Computed values

We ran PBE+D4 on the (100) surface of Cd3F2Br4 (space group I4/mmm) (16.2 Å film) and found that its VBM depth below vacuum is 7.2 eV.